First-principles data

BiSr2H2 (I4/mmm); r²SCAN; minimum optical phonon frequency ω_min at the Γ point (imaginary modes negative): 76.59 cm⁻¹
TiRuCoGa (F-43m); WC; DOS near E_F (about ±0.2 eV): 0.143 states/eV per atom